the fcc Ir(111) / MnP-type NiSi(010) junction, listed from the bottom up, matched at 13:3 surface cells, strained by up to 2.6%, each crystal's close-packed rows turned from the last one's by 3°
functional: LAK + Landauer transport
remark: the same calculation in r2SCAN missed its lab check on sharp joins of pure metals; an idealized interface
specific resistance: 1.36 fΩ m²
mean electron reflection probability (incident from the lower Ir): 78.7 %
mean electron reflection probability (incident from the upper NiSi): 28.4 %
Landauer conductance per area: 0.3928 ×10¹⁵ S/m²

the aqueous equilibrium [Au(H2O)4]³⁺ + C6H4N3⁻ ⇌ [Au(C6H5N3)(OH)(H2O)2]²⁺ + H2O, ligand, in any protonation state: benzotriazole
functional: r2SCAN-D4/SMD//B3LYP-D4 with 12 explicit outer waters
remark: the same calculation in ωB97M-V/SMD missed its lab check; the method's mean absolute error on like measurements is 1.9 log units
log10 of the binding constant at 25 °C: 16.9

thermal ALD of Al3Ti on Al-terminated Al3Ti(110) from TiBr4, then Al(CH3)3, doses: 10 Pa for 2 s then 100 Pa for 10 s, with 5 s purges
functional: a mean-field microkinetic model on RPBE//rev-vdW-DF2 (worse than guessing on published processes)
remark: this model missed its lab check; saturation is unsure, as dense layers rebuild the surface; no growth of Al3Ti, with solid TiC favoured; that may be false, as this functional puts deposition too far uphill; not yet steady
net Al growth per cycle (100 °C): -0.085 atoms/nm²
net Ti growth per cycle (100 °C): 0.00 atoms/nm²
net Al growth per cycle (200 °C): -1.8 atoms/nm²
net Ti growth per cycle (200 °C): -0.080 atoms/nm²

the gas-phase dissociative electron attachment e⁻ + AlHF → AlH⁻ + F
functional: ωB97M-V//ωB97X-D3(BJ)
remark: not checked against measurements
thermochemical threshold energy at 0 K: 5.06 eV

β-Si3N4, chromium-for-silicon substitution (Cr_Si), charge q = 0, 2S = 2, n_def = 1×10²⁰ cm⁻³, direction-averaged
functional: HSE06 (partly with r2SCAN force constants) + T-matrix and Boltzmann transport
remark: the same calculation in r2SCAN missed its lab check; leaves out scattering by the defect's spin or reorientation; this method makes the pure crystal's conductivity far too high
added thermal resistivity at 300 K: 4.3 m K/kW

amorphous indium gallium zinc oxide with an atomic ratio of In:Ga:Zn = 4:1:1, O atom (bonded to 2 In and 1 Ga; 3.46 Å from the defect) at interstitial H (charge +1; as a hydroxyl; nearest metals Zn at 2.5 Å, In at 2.6 Å, Ga at 2.6 Å, In at 2.7 Å and In at 3.0 Å)
functional: HSE06 on r2SCAN geometries
remark: such values missed their lab check; a learned potential made the glass
quadrupole coupling C_Q of ¹⁷O: 4.67 MHz

reaction 3 Mo(PF3)6(g) + SiCl4(g) + 2 H2(g) → Mo3Si(s) + 18 PF3(g) + 4 HCl(g)
functional: rev-vdW-DF2
remark: this method missed its lab check, putting depositions too far uphill
electronic reaction energy: 10.88 eV
reaction free energy with each gas at 1 bar (200 °C): -3.09 eV
reaction free energy with each gas at 1 bar (300 °C): -5.73 eV
reaction free energy with each gas at 1 bar (400 °C): -8.32 eV

a free-standing (010) film of 6 cation layers cut from monoclinic (P21/c) ZrO2, with 1 H2O taken up on each face per 27 Å² cell
functional: PBEsol on r2SCAN+rVV10 geometries
remark: the same calculation in r2SCAN+rVV10 missed its lab check
surface energy (mean of both faces, relative to the crystal and free H2O at 0 K): 0.58 J/m²
energy change from the bare film (per H2O taken up, negative if favorable): -1.263 eV

the fcc Cu(111) / about 10 Å of melt-quenched W2N / fcc Cu(111) junction, mean of 3 small samples, listed from the bottom up, close-packed rows parallel, the two leads twinned
functional: r2SCAN + Landauer transport
remark: this method missed its lab check on sharp joins of pure metals; a learned potential made the glass
specific resistance: 2.51 fΩ m²

intermediate in the aqueous cleavage of the Si-N bond of SiH3-NHSiH3 (a cluster model of hydrogen-rich nitride or polysilazane) by HF, 3 further explicit waters, etchant at 1 mol/L, associative path; at this point: adduct
functional: B3LYP-D4/C-PCM
Si-N distance (bond to the leaving group): 2.111 Å
Si-F distance (new bond): 1.746 Å
angle between the new bond and the bond to the leaving group: 178 degrees

(11-25)[1-100] symmetric tilt grain boundary in hcp Ti
functional: r²SCAN
remark: not checked against measurements
work of cleaving the perfect crystal on the boundary's planes: 4.34 J/m²

the (41-52) twin boundary in WC-type TaN
functional: GGA-PBEsol
remark: not checked against measurements; a lower structure may exist
work of separation: 3.70 J/m²

AlSb, chlorine-for-antimony substitution (Cl_Sb), under the most favourable growth conditions for the dopant, Δμ_Cl = -2.47 eV and Δμ_Sb = -0.48 eV relative to the elemental phases
functional: r2SCAN+rVV10 with HSE06 band edges
remark: not checked against measurements
formation energy with Fermi level in mid gap: 2.74 eV

reaction Ni(cyclo[C(CHCH3)CHCHCHCH])* → Ni* + cyclo[C(CHCH3)CHCHCHCH]* on Ni-terminated δ-Ni2Si(100) (axes b < a < c)
functional: optB88-vdW//rev-vdW-DF2
remark: this method puts whole depositions too far uphill
reaction energy (each species adsorbed separately): 0.52 eV

monoclinic HfZrO4 (space group No. 7), aluminum-for-zirconium substitution (Al_Zr), polar orthorhombic phase, Hf and Zr in alternate (001) planes, charge 0, spin 1/2, about C1 symmetry, nucleus: O with 1 Al at 1.97 Å, 1 Hf at 2.35 Å and 1 Zr at 2.47 Å, with the most spin
functional: HSE
remark: a lower, rearranged state exists
principal ¹⁷O hyperfine value (smallest in size): 73.0 MHz
principal ¹⁷O hyperfine value (middle in size): 73.3 MHz
principal ¹⁷O hyperfine value (largest in size): -299 MHz
core-polarization part of the isotropic ¹⁷O hyperfine coupling: 106 MHz

α-quartz SiO2 (space group No. 154), fluorine-for-oxygen substitution adjacent to a fluorine-for-oxygen substitution (F_O–F_O), charge +1, spin 1/2, about C1 symmetry, nucleus: F with 2 Si at 1.68 to 1.86 Å, part of the defect, 4.56 Å from the atom with the most spin
functional: DD-PBE0 on HSE06 geometries
remark: this charge is never the stable one
isotropic ¹⁹F hyperfine coupling a: 9.71 MHz
axial ¹⁹F hyperfine coupling b (A∥ = a + 2b): 2.09 MHz
net spin on the atom (in its Voronoi cell): 0.001 electrons

O-vacancy defect in a-In-Ga-Zn-O of metal composition In:Ga:Zn = 1:3:6 (atomic), sample #4 (154 atoms), Fermi level at the CBM, relative to ½O2
functional: HSE06 (relaxed in HSE06)
remark: a learned potential made the glass; not checked against measurements; corrected for the glass's own relaxation
formation energy at the most stable site (charge +2): 2.89 eV

Al5W (space group P6322), Cl on Al's site, the 2b Al site
functional: RPBE + defect scattering theory
remark: not checked against measurements; only the initial slope, as a whole at.% may add far less
residual resistivity in the dilute limit (averaged over directions): 15.5 μΩ cm per at.%

aqueous oxidation of the Si-Si bond of SiH2(OH)-SiH2PH2 (a cluster model of phosphorus-doped silicon) by H2O2, explicit solvation by 3 extra waters, 1 molar etchant, oxidation in more than one elementary step
functional: ωB97M-V/SMD//B3LYP-D4
remark: this method missed its lab check
electronic energy of the product complex relative to the separated reactants: -580.6 kJ/mol

indium zinc oxide (amorphous, 2 In per 1 Zn), O atom (of a hydroxyl; neighbours Zn at 2.08 Å (which has 5 O), In at 2.24 Å (5 O), Zn at 2.26 Å (5 O); H at 0.980 Å; 0.98 Å from the defect) at interstitial H (charge -1; as a hydroxyl; nearest metals Zn at 2.5 Å, Zn at 2.6 Å, In at 2.6 Å, In at 2.6 Å and In at 2.8 Å)
functional: HSE06 ΔSCF on r2SCAN geometries
remark: a learned potential made the glass; it may ionize in a larger cell; metals trap two of the electrons, and in HSE06 such forms are almost never as stable as charge +1; includes a lasting rearrangement of the glass; without the cell's charged background, about 0.2 eV higher per unit of positive charge
core-level O 1s binding-energy shift (relative to its element's mean in the defect-free film): 1.07 eV

single Nb atom on suspended graphene with one C vacancy and N substituted at all 3 rim sites
functional: r2SCAN+rVV10
remark: not checked against measurements; the saddle is unconfirmed; leaving the opening costs more
barrier to pass through the sheet from where it lands: 2.61 eV

wurtzite ZnO (space group P63mc), P on O's site, charge -1
functional: r²SCAN
remark: such values missed their lab check
initial-state O 1s binding-energy shift from the perfect crystal (mean over 3 atoms 3.3 Å from the defect's centre): -0.50 eV
initial-state O 1s binding-energy shift from the perfect crystal (mean over 3 atoms 3.4 Å from the defect's centre, the lower in value of 2 sorts there): -0.51 eV
initial-state O 1s binding-energy shift from the perfect crystal (mean over 4 atoms 3.4 Å from the defect's centre, the higher in value of 2 sorts there): -0.45 eV

Cp adsorbed on Al/Ir-terminated IrAl(110)
functional: r2SCAN+rVV10//rev-vdW-DF2
remark: the same calculation in rev-vdW-DF2 missed its lab check
formation energy (against CH4(g) and H2(g)): 5.29 eV

formation of the SbBr2⁺/NH2⁻ ion pair in electron collisions with free SbBr2(NH2) molecules
functional: PBE0-D3(BJ)//ωB97X-D3(BJ)
remark: not checked against measurements
thermochemical threshold energy at 0 K: 10.26 eV